Relaxed structures from a DFT study of interstitial H near the interface of amorphous HfO2 on amorphous In2O3

They can include metastable forms and reference structures, such as a clean host or a free molecule. Learned potentials proposed many of the starting structures, and made any amorphous part.

A periodic cell (HHf40In52O158, charge -1), relaxed in HSE06:
251
Lattice="11 0 0 0 11 0 0 0 26.2338" pbc="T T T"
O 10.881 9.508 0.034
O 9.518 7.188 0.322
Hf 7.715 8.14 0.261
O 5.798 9.486 0.292
O 10.992 4.543 0.388
Hf 5.54 5.542 0.354
O 1.039 0.868 0.585
In 1.773 5.691 0.64
O 3.848 6.491 0.558
In 9.832 0.24 0.679
O 7.737 0.847 0.757
O 2.71 3.689 0.999
O 2.767 9.733 1.117
In 5.73 0.373 1.421
In 0.749 2.91 1.421
In 4.266 8.338 1.431
O 3.786 1.317 1.625
O 6.459 7.185 1.641
O 8.644 9.343 1.71
O 9.877 1.987 1.947
In 10.718 8.337 1.931
In 7.931 2.919 2.063
O 5.603 4.636 2.118
O 1.505 7.261 2.09
In 2.108 0.187 2.471
O 6.133 2.039 2.658
In 4.222 3.112 2.703
O 0.998 4.767 2.866
O 8.316 4.831 2.857
O 0.229 10.16 3.045
O 5.627 10.232 3.237
O 1.329 1.981 3.29
In 6.6 5.953 3.441
O 4.202 7.634 3.41
In 7.468 9.268 3.376
In 10.157 5.354 3.609
In 2.368 6.514 3.803
O 10.095 7.458 3.785
In 10.254 1.573 3.989
O 3.508 4.577 4.136
O 8.24 2.196 4.166
O 7.235 7.61 4.469
O 2.645 10.63 4.522
In 6.314 1.023 4.624
O 4.335 2.092 4.65
In 1.633 3.641 4.622
O 10.501 3.52 4.846
In 4.209 9.129 4.898
O 7.929 10.584 4.88
In 0.775 9.632 5.017
O 2.227 8.108 5.302
O 6.41 5.066 5.408
O 1.333 5.63 5.537
O 9.195 5.507 5.628
O 10.687 0.51 5.681
In 8.235 3.642 5.672
In 8.984 7.533 5.68
In 4.786 3.783 5.829
O 5.066 10.747 6.114
In 3.224 0.922 6.157
O 6.626 2.438 6.272
O 1.821 2.561 6.393
O 10.351 8.956 6.442
In 8.967 10.588 6.647
O 4.625 8.021 6.678
In 10.801 4.916 6.881
In 2.639 6.792 6.981
O 4.161 5.282 7.186
In 5.99 6.421 7.167
O 7.59 7.971 7.184
O 9.664 3.145 7.437
In 0.331 1.605 7.51
O 4.191 2.42 7.481
O 1.87 10.941 7.627
In 5.99 1.484 8.02
In 5.768 9.4 8.002
O 7.386 10.868 7.982
O 1.547 5.033 8.108
O 10.03 6.418 8.164
O 10.103 0.135 8.381
O 7.318 5.237 8.548
O 1.645 7.735 8.516
In 0.408 9.373 8.545
In 2.943 3.647 8.585
O 4.676 0.049 8.967
In 8.264 7.192 9.046
O 5.888 7.585 9.081
O 1.46 2.197 9.333
In 8.766 3.517 9.357
O 6.857 2.572 9.5
In 2.639 0.41 9.627
In 0.586 6.143 9.56
O 9.637 8.845 9.651
In 8.602 10.788 9.985
O 4.129 4.276 10.092
O 10.466 4.418 10.088
In 6.122 4.506 10.131
O 6.762 9.823 10.414
O 1.367 9.984 10.427
O 9.37 1.746 10.673
In 5.285 0.161 11.115
In 0.339 2.833 11.11
O 8.017 7.229 11.134
In 5.627 7.956 11.141
H 4.202 9.641 11.206
O 3.556 1.315 11.295
O 7.868 4.202 11.346
O 3.554 7.259 11.306
O 0.553 7.065 11.388
O 1.79 4.441 11.661
O 5.798 5.879 11.729
In 9.768 8.22 11.717
In 2.092 8.585 11.782
In 3.716 5.299 11.929
O 8.998 10.175 12.097
O 6.718 0.887 12.385
In 8.158 2.433 12.372
O 0.934 1.526 12.736
In 7.737 5.817 12.697
In 0.297 5.41 12.83
O 10.255 3.635 12.904
In 2.988 2.292 13.063
O 4.475 3.686 13.145
O 5.881 8.667 13.18
O 0.216 9.011 13.211
O 9.585 6.755 13.337
In 10.52 10.972 13.255
In 7.314 10.147 13.431
O 3.072 9.022 13.575
O 9.229 1.504 13.973
O 7.156 3.367 14.092
O 4.084 6.046 14.219
O 1.647 3.811 14.3
O 3.649 0.989 14.585
Hf 0.104 2.606 14.608
O 6.904 5.924 14.588
O 0.883 6.368 14.595
Hf 4.503 8.067 14.703
Hf 5.444 4.32 14.795
In 2.223 10.41 14.828
O 8.805 9.206 14.868
Hf 10.492 7.87 14.957
O 0.487 0.506 15.112
O 6.939 0.338 15.201
Hf 2.477 5.459 15.509
Hf 7.944 2.231 15.598
O 9.667 3.63 15.636
O 1.098 8.799 15.732
O 6.114 8.335 15.857
O 3.644 3.851 15.961
O 3.841 9.751 16.071
Hf 4.925 0.617 16.186
O 5.923 2.607 16.262
O 9.341 6.529 16.253
O 3.293 7.198 16.293
Hf 7.221 6.853 16.42
O 9.157 0.942 16.609
O 0.896 2.415 16.616
Hf 8.185 10.155 16.617
O 5.746 5.391 16.684
O 10.167 9.739 17.22
Hf 9.418 4.73 17.28
Hf 0.086 0.708 17.445
O 1.745 5.055 17.354
Hf 2.265 8.54 17.365
O 8.031 3.267 17.466
O 6.234 10.668 17.474
O 3.705 1.188 17.638
Hf 2.57 3.101 17.637
O 7.958 8.391 17.743
O 1.652 10.449 17.836
Hf 6.24 4.021 17.987
O 7.682 5.644 18.236
O 0.669 7.496 18.154
O 4.407 3.464 18.564
O 10.619 4.44 18.79
Hf 9.989 8.615 18.893
O 8.385 10.445 18.896
O 1.517 1.651 18.982
O 10.101 1.528 19.087
O 3.197 9.023 19.193
Hf 6.542 9.678 19.15
Hf 2.945 0.145 19.377
Hf 1.212 5.816 19.361
O 5.858 7.823 19.381
O 2.133 3.884 19.625
O 3.142 6.262 19.595
O 4.971 10.729 19.938
O 9.034 7.204 19.959
Hf 0.254 2.914 20.139
O 6.154 4.469 20.082
Hf 7.155 6.394 20.233
O 10.499 9.915 20.309
Hf 8.936 0.604 20.476
Hf 4.104 3.659 20.526
Hf 4.023 7.663 20.521
O 0.473 7.446 20.635
O 7.212 1.798 20.655
O 3.684 1.699 20.809
O 7.153 10.226 21.118
O 0.3 4.914 21.174
O 1.955 10.725 21.227
O 8.436 5.129 21.325
O 9.608 2.471 21.371
O 5.483 6.659 21.523
Hf 5.637 0.769 21.573
Hf 0.86 9.087 21.774
Hf 7.445 3.494 21.872
Hf 9.903 6.533 21.864
O 1.113 2.463 21.998
O 3.21 4.705 21.98
O 7.803 7.576 22.055
O 2.78 8.055 22.058
O 5.381 2.859 22.166
O 9.314 0.111 22.421
O 10.014 8.512 22.677
Hf 2.497 1.07 22.822
O 4.267 10.932 22.765
Hf 8.037 9.546 22.919
Hf 1.333 4.447 23.006
O 6.457 4.792 23.22
O 0.686 6.463 23.173
Hf 10.246 1.767 23.306
Hf 6.457 6.814 23.406
O 8.223 2.759 23.537
O 6.784 0.312 23.564
Hf 4.433 4.399 23.635
O 6.146 8.838 23.669
O 0.841 0.577 23.821
O 3.018 2.815 23.828
O 9.273 6.253 23.948
O 1.148 9.016 23.863
O 10.774 3.639 23.991
O 4.548 6.442 23.995
Hf 2.602 7.3 24.04
O 2.508 5.216 24.486
Hf 5.023 10.306 24.582
Hf 10.463 7.866 24.729
O 8.567 8.994 24.832
O 3.152 0.459 24.895
O 3.495 8.932 24.934
O 9.396 1.117 25.055
Hf 7.46 1.741 25.134
In 9.419 4.684 25.314
O 6.885 6.564 25.435
O 4.979 3.917 25.535
O 5.495 1.142 25.619
O 1.244 7.298 25.618
Hf 1.771 10.137 25.563
In 3.567 2.267 25.899
O 7.88 3.552 26.189

A periodic cell (HHf40In52O158, net moment 1 μB), relaxed in HSE06:
251
Lattice="11 0 0 0 11 0 0 0 26.2338" pbc="T T T"
O 10.87 9.502 0.001
Hf 7.721 8.13 0.226
Hf 5.611 5.483 0.313
O 9.522 7.179 0.292
O 5.785 9.471 0.291
O 10.973 4.549 0.385
In 1.806 5.649 0.498
O 3.902 6.43 0.48
O 1.022 0.847 0.581
In 9.811 0.234 0.662
O 7.705 0.885 0.753
O 2.683 3.666 0.983
O 2.735 9.69 1.106
In 4.227 8.284 1.325
In 5.696 0.355 1.408
In 0.723 2.903 1.423
O 3.75 1.287 1.604
O 6.516 7.118 1.571
O 8.65 9.381 1.649
O 9.872 1.98 1.939
In 10.76 8.306 1.865
In 7.902 2.874 2.03
O 1.53 7.169 2.019
O 5.563 4.62 2.099
In 2.086 0.158 2.452
O 6.084 2.034 2.633
In 4.193 3.084 2.677
O 0.93 4.689 2.892
O 0.237 10.102 3.041
O 8.181 4.704 3.151
O 1.298 1.935 3.308
O 4.299 7.503 3.33
In 7.515 9.316 3.332
O 5.63 10.23 3.261
In 6.323 6.067 3.428
In 10.122 5.358 3.586
In 2.371 6.427 3.728
O 10.036 7.44 3.686
In 10.238 1.515 3.999
O 8.213 2.043 4.087
O 3.469 4.532 4.123
O 7.161 7.664 4.409
O 2.685 10.566 4.494
In 6.316 0.997 4.59
O 4.331 2.05 4.638
In 1.58 3.59 4.624
In 4.245 9.065 4.806
O 10.4 3.48 4.899
In 0.793 9.585 5.013
O 7.9 10.508 4.96
O 2.258 8.035 5.189
In 8.092 3.784 5.267
O 6.296 5.126 5.368
O 1.285 5.59 5.508
In 8.912 7.567 5.561
O 10.706 0.465 5.702
O 9.189 5.55 5.68
In 4.747 3.752 5.812
In 3.212 0.888 6.106
O 6.661 2.51 6.198
O 5.099 10.735 6.163
O 1.83 2.534 6.399
O 10.348 8.874 6.436
O 4.616 7.963 6.615
In 9 10.553 6.682
In 10.774 4.816 6.83
In 2.611 6.721 6.882
O 4.127 5.233 7.203
In 5.967 6.374 7.181
O 7.585 7.906 7.151
O 4.207 2.355 7.464
In 0.361 1.581 7.564
O 1.889 10.878 7.578
O 9.874 3.113 7.702
In 5.738 9.394 7.837
In 6.05 1.46 7.88
O 1.514 4.959 8.087
O 7.418 10.822 8.089
O 10.151 0.077 8.417
O 1.553 7.654 8.383
O 9.837 5.967 8.496
In 0.427 9.349 8.528
In 2.973 3.626 8.554
O 7.208 5.194 8.588
O 4.72 10.976 9.042
In 8.201 7.225 9.054
O 5.95 7.732 9.099
O 1.616 2.087 9.425
In 9.078 3.991 9.418
In 2.719 0.275 9.533
In 0.657 6.129 9.542
O 9.645 8.786 9.644
O 6.463 2.324 9.703
In 8.686 10.82 10.028
O 4.083 4.287 10.117
In 6.1 4.382 10.159
O 1.489 9.876 10.376
O 10.792 4.463 10.52
O 9.432 1.813 10.646
O 6.731 9.987 10.841
In 5.646 0.776 10.864
In 0.43 2.594 11.193
O 7.962 4.251 11.24
O 7.973 7.291 11.165
In 5.738 7.967 11.173
O 3.641 7.379 11.319
O 0.625 7.011 11.389
O 3.62 0.907 11.569
O 5.838 5.845 11.7
In 9.79 8.196 11.716
In 2.041 8.535 11.877
O 2.022 4.183 11.971
In 3.78 5.37 11.963
O 9.057 10.192 12.09
H 3.513 0.175 12.197
In 8.362 2.545 12.399
O 6.788 1.178 12.492
In 0.31 5.293 12.727
In 7.738 5.819 12.71
O 1.001 1.441 12.896
O 10.274 3.537 12.977
O 4.598 3.675 13.132
O 5.856 8.682 13.184
O 0.243 8.938 13.179
In 7.198 10.259 13.202
In 2.902 2.548 13.27
O 9.607 6.688 13.288
O 3.155 9.228 13.488
In 10.348 10.775 13.606
O 9.235 1.486 14.046
O 7.273 3.502 14.114
O 4.072 6.088 14.18
O 1.577 3.814 14.487
O 0.941 6.354 14.475
O 3.628 1.075 14.611
O 6.871 6.011 14.57
Hf 0.078 2.546 14.7
Hf 4.516 8.136 14.713
Hf 5.492 4.356 14.789
O 8.97 9.291 14.801
In 2.231 10.483 14.838
Hf 10.536 7.768 14.932
O 6.934 0.31 15.143
O 0.468 0.474 15.253
Hf 2.492 5.487 15.511
Hf 7.929 2.229 15.594
O 9.652 3.61 15.677
O 1.11 8.783 15.675
O 6.142 8.374 15.837
O 3.665 3.883 15.936
O 3.862 9.781 16.027
Hf 4.941 0.647 16.169
O 5.92 2.622 16.209
O 9.336 6.507 16.218
O 3.313 7.235 16.283
Hf 7.216 6.865 16.422
O 9.128 0.941 16.629
Hf 8.191 10.147 16.562
O 0.868 2.408 16.686
O 5.75 5.41 16.681
O 10.177 9.75 17.227
Hf 9.396 4.719 17.297
O 1.756 5.074 17.348
Hf 2.239 8.547 17.35
Hf 0.068 0.69 17.5
O 8.004 3.257 17.484
O 6.259 10.701 17.453
O 3.706 1.204 17.623
Hf 2.565 3.106 17.626
O 7.976 8.398 17.698
O 1.672 10.457 17.806
Hf 6.232 4.036 17.991
O 0.661 7.495 18.12
O 7.68 5.653 18.23
O 4.402 3.469 18.549
O 10.617 4.453 18.786
Hf 9.983 8.63 18.889
O 8.399 10.425 18.903
O 1.505 1.634 19.011
O 10.07 1.561 19.101
Hf 6.544 9.696 19.126
O 3.193 9.026 19.162
Hf 1.213 5.819 19.343
O 5.865 7.836 19.341
Hf 2.949 0.152 19.362
O 2.125 3.882 19.606
O 3.145 6.256 19.579
O 9.02 7.221 19.945
O 4.97 10.735 19.916
Hf 0.243 2.922 20.141
O 6.144 4.479 20.07
Hf 7.149 6.407 20.22
O 10.521 9.94 20.286
Hf 8.916 0.617 20.476
Hf 4.095 3.67 20.511
Hf 4.023 7.674 20.482
O 7.202 1.812 20.645
O 0.465 7.452 20.597
O 3.69 1.707 20.79
O 7.141 10.242 21.108
O 0.297 4.917 21.166
O 1.966 10.729 21.217
O 8.434 5.136 21.301
O 9.589 2.489 21.386
O 5.477 6.674 21.483
Hf 5.622 0.783 21.553
Hf 0.862 9.093 21.74
Hf 9.902 6.536 21.838
Hf 7.447 3.505 21.864
O 1.102 2.466 21.991
O 3.195 4.706 21.97
O 7.795 7.583 22.04
O 2.783 8.068 22.018
O 5.372 2.871 22.157
O 9.306 0.119 22.413
O 10.014 8.517 22.644
Hf 2.479 1.067 22.81
O 4.264 10.942 22.752
Hf 8.033 9.552 22.902
Hf 1.325 4.445 22.992
O 0.705 6.479 23.139
O 6.447 4.807 23.193
Hf 10.232 1.776 23.309
Hf 6.426 6.831 23.369
O 6.782 0.331 23.564
O 8.21 2.799 23.554
Hf 4.432 4.39 23.609
O 6.14 8.854 23.652
O 0.823 0.589 23.818
O 3.002 2.817 23.812
O 1.154 9.034 23.823
O 9.303 6.252 23.919
O 4.52 6.439 23.928
O 10.775 3.643 23.99
Hf 2.6 7.31 23.99
O 2.487 5.218 24.494
Hf 5.014 10.313 24.561
Hf 10.465 7.872 24.688
O 8.574 8.994 24.802
O 3.135 0.448 24.875
O 3.498 8.921 24.924
O 9.364 1.134 25.055
Hf 7.426 1.755 25.118
In 9.408 4.691 25.295
O 6.896 6.568 25.373
O 4.981 3.88 25.498
Hf 1.756 10.125 25.542
O 5.472 1.13 25.611
O 1.253 7.33 25.584
In 3.543 2.253 25.878
O 7.829 3.618 26.208

A periodic cell (HHf80In104O316, charge -1), relaxed in HSE06:
501
Lattice="11 11 0 -11 11 0 0 0 26.2338" pbc="T T T"
O -0.127 9.501 0.019
O -0.118 20.491 0.034
Hf -3.293 8.135 0.242
Hf -5.491 5.543 0.339
O -1.485 7.177 0.305
Hf 7.722 8.117 0.251
O -5.196 9.476 0.276
O 5.786 9.467 0.297
Hf -5.425 16.51 0.349
O -1.481 18.169 0.309
O -0.007 4.53 0.374
O -0.009 15.541 0.404
O 3.871 6.449 0.532
In 1.786 5.664 0.572
O -9.963 11.848 0.586
O 1.043 11.861 0.57
O 3.83 17.504 0.564
In -1.176 11.229 0.658
In 9.837 11.233 0.655
O 7.739 11.832 0.742
In 1.766 16.699 0.661
O -3.269 11.855 0.754
O 2.705 3.674 0.991
O 2.714 14.68 0.997
O -8.223 9.713 1.114
O 2.734 9.717 1.103
In 0.747 2.899 1.422
In 4.225 8.316 1.355
In -5.279 11.359 1.409
In 5.733 11.361 1.406
In 0.756 13.899 1.415
In -6.713 8.334 1.474
O 6.506 7.127 1.621
O -4.556 7.195 1.643
O -7.222 12.303 1.618
O 3.788 12.297 1.611
O -2.358 9.332 1.692
O 8.641 9.333 1.707
O -1.12 1.97 1.941
In -0.28 8.317 1.902
O -1.11 12.967 1.925
In -0.286 19.338 1.934
In 7.938 13.899 2.035
O 1.495 7.21 2.055
In -3.069 13.874 2.061
O -5.39 15.606 2.115
O 5.569 15.644 2.11
O 1.496 18.265 2.115
In -8.895 11.162 2.467
In 2.106 11.178 2.453
O 6.127 13.047 2.624
O -4.878 13.011 2.663
In -6.781 14.096 2.695
In 4.204 14.098 2.696
O 0.973 4.718 2.872
O -2.698 4.802 2.868
O -2.69 15.76 2.932
O 1.017 15.774 2.88
O 0.226 10.152 3.038
O 0.222 21.148 3.075
O -5.391 10.185 3.205
O 1.323 1.954 3.295
O 4.2 7.637 3.343
In -3.547 9.229 3.348
O 5.646 10.258 3.267
O 1.35 12.973 3.288
In -4.417 5.931 3.43
O -6.804 7.604 3.448
In 7.476 9.261 3.376
In -4.398 16.929 3.431
In -0.85 5.342 3.597
In -0.835 16.332 3.618
In 2.38 6.481 3.759
O -0.913 7.449 3.762
In 2.352 17.502 3.832
O -0.942 18.431 3.763
In -0.741 1.532 3.981
In -0.731 12.509 3.956
O 3.503 4.578 4.121
O -2.756 13.094 4.145
O 8.239 13.157 4.145
O 3.493 15.537 4.163
O -3.786 7.582 4.466
O 7.207 7.6 4.457
O -8.35 10.606 4.522
O 2.654 10.607 4.512
In 1.634 3.616 4.614
In -4.688 11.989 4.616
In 6.34 12.024 4.584
O -6.684 13.098 4.643
O 4.366 13.051 4.647
In 1.589 14.637 4.647
In 4.213 9.11 4.841
O -0.54 14.47 4.779
O -0.519 3.484 4.873
In -6.785 9.114 4.929
O -3.087 10.508 4.883
O 7.906 10.543 4.93
In 0.774 9.59 4.998
In 0.79 20.634 5.054
O 2.236 8.079 5.257
O 2.23 19.087 5.344
O -4.59 5.036 5.412
O -4.572 16.052 5.397
O 1.329 5.612 5.515
In -2.74 3.619 5.649
O -1.8 5.5 5.616
In -2.721 14.603 5.601
O 1.295 16.611 5.57
In -2.024 18.517 5.641
O -0.339 0.487 5.692
In -2.032 7.525 5.653
O -0.288 11.485 5.676
O -1.776 16.492 5.676
In -6.195 14.773 5.819
In 4.777 14.764 5.814
O -5.926 10.772 6.088
In -7.78 11.919 6.145
In 3.203 11.905 6.133
O 5.064 10.727 6.165
O -4.358 13.432 6.246
O 6.666 13.411 6.271
O 1.807 2.552 6.392
O -0.653 8.924 6.433
O 1.821 13.554 6.411
O -0.644 19.917 6.455
O 4.628 7.974 6.616
In -2.014 10.583 6.623
O -6.358 8.033 6.724
In 8.96 10.534 6.683
In -0.188 4.878 6.847
In 2.641 6.753 6.934
In -0.224 15.963 7
In 2.623 17.78 7.025
In -5.019 6.393 7.139
In 6.024 6.401 7.145
O 4.179 5.275 7.175
O -3.412 7.893 7.191
O 7.61 7.936 7.161
O 4.164 16.258 7.195
O -1.329 14.123 7.408
In 0.323 1.577 7.506
O -1.338 3.14 7.486
In 0.333 12.597 7.526
O -6.809 13.415 7.475
O 4.197 13.386 7.455
O -9.136 10.924 7.601
O 1.881 10.93 7.631
In 5.689 9.387 7.885
In 5.979 12.412 7.932
O -3.593 10.849 7.962
In -5.016 12.446 7.97
O 1.542 5.012 8.093
In -5.189 9.351 8.082
O 7.378 10.796 8.075
O 1.574 16.035 8.136
O -1.026 6.301 8.197
O -0.895 17.469 8.293
O 1.625 7.716 8.45
O -0.888 11.113 8.38
O 10.105 11.108 8.387
In 0.421 9.374 8.536
In 2.952 3.641 8.585
O -3.683 5.065 8.591
In 2.944 14.614 8.553
O -3.704 16.273 8.562
O 1.679 18.713 8.595
In 0.372 20.295 8.58
O -6.328 11.02 8.941
O 4.679 10.981 9.021
In -2.76 7.134 9.056
O -5.083 7.459 9.087
O 5.945 7.718 9.096
In -2.711 18.197 9.056
O 1.46 2.189 9.322
In -2.275 14.449 9.324
In -2.165 3.639 9.396
O 1.497 13.167 9.366
In 0.588 6.164 9.518
O -4.189 13.568 9.464
O -1.349 8.796 9.637
In -8.366 11.384 9.589
In 2.663 11.375 9.638
O 6.562 13.328 9.69
In 0.687 17.06 9.708
O -1.43 19.877 9.683
In -2.408 10.752 9.969
In 8.612 10.812 9.995
O -0.555 15.336 9.951
O 4.102 4.377 10.074
In -4.894 15.501 10.133
O -0.46 4.471 10.229
O 4.069 15.15 10.153
In 6.061 15.425 10.156
O -4.277 9.762 10.307
O 1.406 9.938 10.422
O -9.646 9.988 10.419
O -1.648 1.84 10.601
O -1.663 12.713 10.661
O 6.687 10.008 10.828
In 5.573 11.794 10.91
In 0.379 2.78 11.106
O -3.012 7.224 11.133
In -5.398 7.907 11.134
In -5.736 11.13 11.089
In 0.323 13.886 11.109
In 5.733 7.987 11.163
H -6.807 9.62 11.189
O -3.027 18.283 11.164
O -3.141 4.218 11.303
O 3.62 7.406 11.298
O -7.449 12.319 11.25
O -3.14 15.198 11.329
O 3.535 18.244 11.266
O 0.583 7.024 11.383
O 3.601 12.099 11.386
O 0.494 18.155 11.434
O 1.651 15.687 11.517
O -5.241 5.827 11.726
O 5.807 5.894 11.719
In -1.236 8.188 11.7
O 1.883 4.337 11.769
In -1.273 19.265 11.793
In 2.086 19.59 11.766
In 3.738 5.392 11.937
In 2.033 8.563 11.85
In 3.659 16.291 11.945
O -2.014 10.145 12.072
O 9.041 10.273 12.056
O -4.275 11.831 12.328
In -2.874 13.417 12.346
In 8.298 13.544 12.432
O 6.761 12.148 12.523
In -3.303 5.831 12.695
O 0.956 12.563 12.696
In -3.259 16.807 12.709
O 0.927 1.51 12.769
In 0.302 5.368 12.791
O -0.751 3.606 12.912
O -0.75 14.675 12.875
In 0.245 16.494 12.935
In -8.021 13.355 12.997
In 3.025 13.19 13.087
O 4.442 14.648 13.122
O -6.505 14.712 13.121
O -5.112 8.641 13.152
O 5.812 8.693 13.178
O 0.2 9.003 13.177
In 7.213 10.23 13.235
In -0.482 10.98 13.21
O -1.423 6.723 13.305
O 0.202 20.03 13.295
In -3.686 10.12 13.431
In 10.479 10.955 13.361
O -1.463 17.784 13.384
O -7.9 9.012 13.539
O 3.066 9.081 13.57
O -1.759 12.517 13.931
O 9.25 12.519 14.033
O -3.852 14.345 14.066
O 4.047 6.072 14.19
O 7.201 14.449 14.156
O 1.621 14.88 14.224
O 4.038 17.036 14.178
O 1.621 3.825 14.347
O 0.887 6.373 14.539
O -7.344 12.023 14.536
Hf 0.117 2.6 14.639
O -4.173 5.992 14.553
O 3.622 11.981 14.645
Hf 0.101 13.628 14.574
O -4.141 16.892 14.585
Hf -6.491 8.054 14.693
Hf 4.493 8.098 14.704
O 8.752 9.277 14.698
O 0.809 17.417 14.724
In -8.738 10.433 14.764
Hf -5.569 15.3 14.787
Hf 5.425 15.323 14.785
Hf -0.524 7.837 14.933
O -2.196 9.188 14.856
In 2.201 10.403 14.883
O 0.471 11.514 15.056
Hf -0.526 19.014 15.103
O 0.513 0.512 15.169
O -4.055 11.335 15.172
O 6.895 11.331 15.168
Hf 2.464 5.467 15.5
Hf 2.449 16.475 15.511
Hf -3.058 13.227 15.576
Hf 7.935 13.198 15.615
O -1.334 14.634 15.616
O -1.329 3.602 15.664
O 1.068 8.772 15.719
O 1.208 19.847 15.716
O -4.884 8.355 15.85
O 6.148 8.352 15.811
O 3.623 14.849 15.93
O 3.634 3.858 15.958
O -7.145 9.761 16.04
O 3.852 9.736 16.074
O -1.675 6.505 16.219
Hf -6.089 11.617 16.162
Hf 4.938 11.61 16.196
O -5.085 13.6 16.241
O 3.284 7.202 16.294
O 5.91 13.599 16.256
O -1.728 17.531 16.278
O 3.325 18.183 16.293
Hf -3.787 6.857 16.403
Hf -3.826 17.815 16.425
Hf 8.106 10.069 16.497
Hf -2.818 10.157 16.605
O 9.136 11.831 16.608
O -1.842 11.944 16.58
O 0.911 13.41 16.566
O 0.871 2.417 16.654
O -5.249 5.374 16.656
O -5.291 16.369 16.698
O -0.927 20.4 16.934
O -0.833 9.759 17.22
Hf -1.596 4.718 17.286
O 1.731 5.057 17.346
Hf -1.595 15.729 17.269
Hf 0.084 0.716 17.412
Hf 2.235 8.523 17.367
Hf 0.082 11.717 17.428
O -2.977 14.26 17.44
O 1.752 16.039 17.356
Hf 2.287 19.532 17.367
O -2.969 3.233 17.48
O -4.765 10.685 17.452
O 6.249 10.675 17.479
Hf 2.571 3.112 17.638
O -7.349 12.155 17.595
Hf 2.57 14.094 17.623
O -3.033 8.386 17.72
O 7.843 8.362 17.741
O 3.727 12.189 17.658
O 1.671 10.464 17.761
O -9.473 10.39 17.926
Hf -4.768 14.997 17.988
Hf 6.239 15.01 17.975
O 0.637 7.489 18.148
O 0.688 18.48 18.127
O -3.328 5.636 18.217
O -3.342 16.615 18.243
O 4.399 14.487 18.542
O -6.593 14.405 18.567
O -0.389 4.437 18.789
O 8.49 10.354 18.835
O -0.384 15.432 18.772
Hf -1.056 19.601 18.826
Hf -1.038 8.616 18.877
O -2.632 10.441 18.885
O 1.52 1.658 18.978
O 1.504 12.641 18.952
O -0.899 1.524 19.055
Hf 6.588 9.643 19.121
Hf -4.481 9.692 19.137
O -0.909 12.524 19.071
O -7.761 9.037 19.175
O 3.139 9.017 19.19
Hf 1.214 16.806 19.349
Hf 1.202 5.815 19.362
O -5.133 7.826 19.376
O 5.835 7.818 19.374
Hf -8.076 11.147 19.383
Hf 2.95 11.134 19.353
O 2.133 3.891 19.619
O 3.13 6.272 19.579
O 2.132 14.869 19.619
O 3.142 17.265 19.575
O -1.97 7.189 19.944
O 4.972 10.662 19.93
O -6.03 10.766 19.917
O -1.964 18.198 19.919
Hf 0.25 2.907 20.128
Hf 0.251 13.907 20.128
O -4.867 15.458 20.079
O 6.157 15.453 20.069
Hf -3.849 6.385 20.226
Hf -3.856 17.384 20.219
O -0.511 9.91 20.292
O -0.49 20.878 20.266
Hf 8.956 11.566 20.442
Hf -6.974 7.655 20.513
Hf 4.017 7.672 20.506
Hf -2.07 11.6 20.465
Hf -6.904 14.649 20.529
Hf 4.106 14.643 20.51
O 0.471 7.433 20.636
O 7.22 12.766 20.617
O 0.486 18.408 20.631
O -3.791 12.796 20.65
O -7.34 12.693 20.822
O 3.699 12.676 20.769
O -3.859 10.22 21.107
O 7.199 10.211 21.067
O 0.296 4.902 21.171
O -9.054 10.711 21.221
O 1.945 10.726 21.213
O 0.293 15.891 21.167
O -1.394 2.444 21.345
O -2.566 5.113 21.311
O -2.569 16.119 21.299
O -1.391 13.46 21.364
O -5.518 6.648 21.515
O 5.473 6.651 21.504
Hf 5.642 11.742 21.536
Hf -5.368 11.767 21.573
Hf 0.853 20.063 21.748
Hf 0.852 9.086 21.754
Hf 7.446 14.468 21.841
Hf -1.093 17.513 21.846
Hf -1.104 6.522 21.853
Hf -3.56 14.49 21.866
O 1.103 2.452 21.992
O 3.199 4.697 21.979
O -3.2 7.564 22.039
O 2.773 8.055 22.046
O 1.116 13.45 21.986
O 3.216 15.689 21.965
O -3.199 18.559 22.032
O 2.782 19.042 22.046
O 5.387 13.832 22.138
O -5.626 13.85 22.163
O -1.69 11.102 22.409
O 9.333 11.086 22.389
O -0.992 8.504 22.663
O 4.269 10.925 22.746
O -0.985 19.49 22.655
O -6.736 10.916 22.755
Hf -8.508 12.056 22.818
Hf 2.494 12.057 22.808
Hf -2.969 9.537 22.905
Hf 8.048 9.53 22.9
Hf 1.323 4.433 23.001
Hf 1.336 15.432 22.997
O -4.542 4.771 23.199
O 0.671 6.45 23.175
O -4.552 15.786 23.207
O 0.689 17.446 23.165
Hf -0.754 1.751 23.284
Hf -0.757 12.758 23.298
Hf -4.532 6.791 23.4
Hf 6.44 6.81 23.382
O 6.79 11.293 23.531
O 8.22 13.734 23.509
O -2.779 13.76 23.532
O 6.145 8.834 23.642
O -4.219 11.305 23.555
Hf -6.574 15.39 23.632
Hf 4.437 15.384 23.62
O -4.851 8.821 23.661
O 1.144 9.014 23.842
O -10.163 11.567 23.817
O 0.84 11.571 23.818
O -7.993 13.807 23.825
O 3.024 13.8 23.815
O -1.748 6.248 23.935
O -1.716 17.232 23.933
O 1.142 20 23.85
O -0.238 3.626 23.978
O 4.531 6.436 23.963
Hf 2.596 7.298 24.017
O -0.216 14.622 23.994
O 4.559 17.424 24.001
Hf 2.604 18.284 24.03
O 2.495 5.21 24.491
O 2.516 16.202 24.469
Hf -5.978 10.288 24.573
Hf 5.023 10.3 24.557
Hf -0.542 7.856 24.711
Hf -0.534 18.847 24.713
O -2.435 8.987 24.819
O 8.572 8.975 24.812
O -7.507 8.92 24.915
O 3.496 8.919 24.931
O -7.852 11.443 24.888
O 3.155 11.445 24.88
O -1.618 12.107 25.042
O 9.391 12.091 25.03
Hf -3.551 12.741 25.124
Hf 7.462 12.726 25.109
In -1.583 4.679 25.302
In -1.573 15.673 25.311
O -4.119 6.547 25.437
O -4.123 17.563 25.406
Hf 1.759 10.135 25.541
O -6.018 14.898 25.524
O 4.977 14.906 25.528
O 1.246 7.308 25.603
Hf -9.225 10.112 25.555
O -5.509 12.13 25.61
O 5.5 12.123 25.598
O 1.247 18.286 25.613
In -7.439 13.25 25.892
In 3.567 13.255 25.887
O -3.109 3.529 26.169
O -3.128 14.558 26.192
